First-principles data

bare Co(0001), Si atom (in H5NSi3; bonded to 2 H and N, and to 3 Co of the surface; one of 2 alike) of reacted trisilylamine (split into H8NSi3 (on Co) and H (on Co)), coverage 1.19 per nm²
functional: RPBE ΔSCF on r2SCAN+rVV10 geometries
remark: not checked against measurements; other products may be lower
Si 2p3/2 CLS (reference: Si bonded to 3 H and N in SiH3(NSi2H6) gas, WF of the adsorbate-free surface added): -2.22 eV

the fcc Rh(111) / 3.6 O atoms per nm² / fcc Rh(111) junction, listed from the bottom up, close-packed rows parallel, the two leads aligned
functional: LDA + Landauer transport
remark: the same calculation in r2SCAN missed its lab check on sharp joins of pure metals; an idealized interface; its magnetic state is unsure
Sharvin-corrected specific resistance: 0.179 fΩ m²
average reflection probability R: 28.0 %
areal Landauer conductance: 1.562 ×10¹⁵ S/m²

isolated neutral Be–Ga atom pair, lowest state found, head-on (180° c.m. scattering), c.m. energies
functional: scalar-relativistic CCSD(T)
remark: not checked against measurements
r_min at 1 eV: 1.806 Å
r_min at 3 eV: 1.581 Å
r_min at 10 eV: 1.269 Å
r_min at 30 eV: 0.968 Å
r_min at 100 eV: 0.692 Å
r_min at 300 eV: 0.4927 Å

bare Ru(0001) slab, reaction Hf(NMe2)4 → Hf(NMe2)3* + NMe2* (Hf(NMe2)4 = tetrakis(dimethylamido)hafnium) at a full inhibitor layer of butylphosphonic acid (bound by BuPO3H2 → PC4H10O3* + ½ H2; 5.7 per nm²), 1.57 nm² supercell, gas pressure 10 Pa
functional: transition-state theory on optB88-vdW//r2SCAN+rVV10
remark: not checked against measurements; a structure isn't fully relaxed; a surface atom is drawn up, over an unknown barrier; from a constrained structure, not a true saddle; the final products' energy is unknown; the reference layer relaxed to a lower form; with estimated vibrations
log10 of the site-normalised net rate (s⁻¹) at 150 °C, parallel reactions not considered: -67.1
log10 of the site-normalised net rate (s⁻¹) at 250 °C, parallel reactions not considered: -55.6
log10 of the site-normalised net rate (s⁻¹) at 350 °C, parallel reactions not considered: -47.7

HF-mediated Mo–O bond scission in the MoO3 model cluster MoO2(OH)-OMoO2OH in water, microsolvated by 3 extra waters, 1 mol/L etchant, metal binds the entering ligand first
functional: LC-ωPBE-D3(BJ)/SMD//B3LYP-D4
remark: this method missed its lab check; the metal has fewer neighbors than in many solids, so may react far more easily than its film; the metal may hold too few waters; ωB97M-V's barriers on metals are below measured ones; forms with a further bridge, which can be much lower, were left out
overall free-energy barrier ΔG‡ (25 °C, largest climb from the reactants or any earlier minimum): 61.6 kJ/mol
log10(k_Eyring/s⁻¹) per bond at 25 °C with 1 mol/L etchant: 2.0

a-InGaZnO (In:Ga:Zn = 1:1:4), Ga atom (bonded to 4 O; 3.46 Å from the defect) at interstitial H (charge -1; as H on metal; nearest metals Ga at 1.6 Å, In at 2.2 Å, Zn at 2.5 Å, In at 3.4 Å and Ga at 3.5 Å)
functional: LAK on r2SCAN geometries
remark: such values missed their lab check; a learned potential made the glass; usually not the lowest form at this charge; includes a lasting rearrangement of the glass
nuclear quadrupole coupling constant C_Q of ⁷¹Ga: 12.9 MHz

Si(100)-(2×1) saturated with coadsorbed NH2 and H (one of each per dimer, NH2 in a same-side arrangement along the row), etch step (*Si)2(*SiH)Si(NH2) + H2O(g) + H2O(g) → (*Si)(*SiH)Si(NH2)(OH) + *SiH + H2O(g) (H2O breaking the Si-Si back bond, with a second H2O as the proton's relay), computational cell spanning 1.18 nm² in the surface plane
functional: HSE06-D3(BJ)//r2SCAN+rVV10 with a ωB97M-V cluster correction
remark: not checked against measurements
combined adsorption energy E_ads of both molecules in the pre-reaction complex (negative if favourable): -1.07 eV
reaction energy from separated reactants to separated products: -0.42 eV
ΔE_rxn from isolated reactants to adsorbed products (before desorption): -0.88 eV
E_des of the gaseous product: 0.46 eV

OH-terminated α-cristobalite SiO2(101) with 4.9 OH nm⁻² as single silanols, reaction O-SiH2(NEt2)* + H → O-SiH2(NEtCHMe)* + H2 (hydrogen abstraction by a radical; following O-H* + SiH2(NEt2)2 → O-SiH2(NEt2)* + HNEt2; the grafted Si is bonded to one O of the surface), calculated in a cell of 1.63 square nanometers
functional: r2SCAN+rVV10
remark: not checked against measurements; no other adsorption site was searched
energy change on reactant adsorption (adsorbed minus separated): -0.07 eV

the Σ3 (55-7)/(-1-13)[1-10] asymmetric tilt grain boundary in diamond-cubic C
functional: DFT (PBEsol)
remark: not checked against measurements; a lower structure may exist; may depend on the cell's size
W_sep (work of separation): 8.74 J m⁻²

elementary step MoH(CO)2* + * → MoH(CO)* + CO* on Mo(110)
functional: RPBE//rev-vdW-DF2
transition-state energy relative to the adsorbed reactant: 0.44 eV

intermediate in the aqueous cleavage of the Si-O bond of SiH3-OSiH3 (a cluster model of hydrogen silsesquioxane) by HF2⁻, 3 further explicit waters, etchant at 1 mol/L, associative path; at this point: adduct
functional: ωB97M-V/SMD//B3LYP-D4
Wiberg bond order between the central Si and the leaving O: 0.49
net atomic charge of the silicon centre from intrinsic atomic orbitals: 1.03 e
IAO charge on the leaving O: -1.03 e
new-bond Si–F Wiberg index: 0.37

reaction chain-C6* → CCCCC* + C* on Si-terminated MnP-type RhSi(011) (axes b < a < c), chain-C6: a chain of bare carbon atoms
functional: RPBE//rev-vdW-DF2
transition-state energy relative to the adsorbed reactant: 2.14 eV

O out-diffusion at the Si-terminated C54-TiSi2(111) surface, axes a < b < c, the most weakly bound atom of an adsorbed layer of 4.4 O atoms/nm² (3 per cell), with the others left on the surface, from its most stable site up to 2.15 Å deep to that on the surface
functional: r2SCAN+rVV10 on rescaled rev-vdW-DF2 geometries
remark: not checked against measurements; the clean surface is partly reconstructed; metastable, as a structure with a displaced host atom lies lower
overall energy barrier without zero-point correction: 0.19 eV

system of two uncharged Rh atoms in free space, in the lowest electronic state located
functional: scalar-relativistic r2SCAN
excitation energy from the lowest to the next electron configuration found at 1.5 Å: 0.27 eV
excitation energy from the lowest to the next electron configuration found at 1.6 Å: 0.65 eV
excitation energy from the lowest to the next electron configuration found at 1.8 Å: 0.39 eV
excitation energy from the lowest to the next electron configuration found at 2 Å: 0.26 eV

bulk Ge (Fd-3m) containing Si_Ge defects at a site fraction of 1.56% (6.8×10²⁰ cm⁻³), neutral dopants in a periodic supercell, undoped r2SCAN lattice parameters, without SOC, CBM taken at L
functional: r2SCAN meta-GGA
remark: not checked against measurements
free carriers per dopant in the host bands: 0.00

the intermediate in the aqueous cleavage of the Si-Si bond of Si(SiH3)2(OH)-SiH3 (a cluster model of silicon) by water (helped by F⁻), 3 further explicit waters, etchant at 1 mol/L, direct path with no adduct; at this point: with the bond broken and a new group on the center
functional: ωB97M-V/SMD//B3LYP-D4
net atomic charge of the silicon centre from intrinsic atomic orbitals: 1.02 e
IAO charge on the leaving Si: -0.27 e

AbbA CaB-stacked parallel HfS2-on-GaS heterobilayer, sites labeled bottom to top, uppercase for anions and lowercase for cations, strained to the same lattice parameter
functional: optB86b-vdW
remark: not checked against measurements
E_VBM − E_vac (top side): -6.253 eV
E_C − E_vac,top: -5.326 eV

gaseous AlFCl2, name: dichlorofluoroaluminium
functional: ωB97X-D3(BJ)
zero-point vibrational energy: 0.159 eV

a-InGaZnO (In:Ga:Zn = 2:3:1), Ga atom (bonded to 4 O; 3.98 Å from the defect) at an O vacancy holding one H (charge +1; as H on metal; the missing O was bonded to 2 In, 1 Ga and 1 Zn; nearest metals Ga at 1.8 Å, In at 2.1 Å, Zn at 2.5 Å, In at 2.5 Å and In at 3.6 Å)
functional: r2SCAN meta-GGA
remark: such values missed their lab check; a learned potential made the glass
nuclear quadrupole coupling constant C_Q of ⁷¹Ga: 12.5 MHz
asymmetry parameter η of the electric field gradient tensor: 0.46

cubic Al3Sc (space group Pm-3m), isolated [100] wire in vacuum, 2.16 nm in diameter,, Al66Sc22 per period, 88 atoms in total
functional: RPBE on rescaled r2SCAN geometries
remark: this method missed its lab check on elements' work functions
workfunction ϕ: 3.79 eV

gas-phase reaction BH2I → BH + HI
functional: r2SCAN-D4//PBE0-D3(BJ)
remark: not checked against measurements; the saddle lies below the separated products
one-step activation enthalpy at 298 K: 415.2 kJ/mol

a-In-Ga-O (cation ratio In:Ga = 1:1), O atom (neighbours Ga at 1.82 Å (which has 4 O), Ga at 1.93 Å (5 O), In at 2.20 Å (5 O)), defect-free quenched configuration #2
functional: HSE06 ΔSCF on r2SCAN geometries
remark: not checked against measurements; a learned potential made the glass
O 1s XPS binding energy shift vs. the mean over O atoms in the defect-free film: -0.04 eV

isolated neutral Sr–Mo atom pair, unrestricted formalism, lowest electronic state obtained
functional: scalar-relativistic r2SCAN
net unpaired electron count at an internuclear distance of 0.4 Å: 2
net unpaired electron count at an internuclear distance of 0.45 Å: 0.00
net unpaired electron count at an internuclear distance of 0.5 Å: 0.00
net unpaired electron count at an internuclear distance of 0.6 Å: 0.00
net unpaired electron count at an internuclear distance of 0.7 Å: 0.00
net unpaired electron count at an internuclear distance of 0.8 Å: 0.00

SiH3SiH adsorbed on Mo/Si-terminated tetragonal MoSi2(110)
functional: optB88-vdW//rev-vdW-DF2
remark: the same calculation in rev-vdW-DF2 missed its lab check
formation energy w.r.t. SiH4(g) + H2(g): -1.62 eV